Computed values

rSCAN gives CrF3 (R-3c) (spins alternating (0001) planes) a total magnetic moment per atom of 0.0 μ_B/atom. HSE06@PBE predicts that trigonal Al3 B2 N6 Y1 (P3m1, no. 156) has a calculated band gap E<sub>g</sub> of 3.5 eV. GGA-PBEsol predicts that GaBN2 (P-4m2) (remark: without LO-TO splitting) has an ω<sub>max</sub>(Γ) of 935 1/cm. SevenNet-0+D3(BJ) (machine-learned potential) gives orthorhombic F4 Na1 P1 (Cmcm, no. 63) a V/N of 15 Å3/atom.